DFT results

According to r²SCAN+SOC, orthorhombic HfPtSi4 in Amm2 (at 4 GPa) has a density of states within about 0.2 eV of the Fermi level of 0.416 states/eV per atom.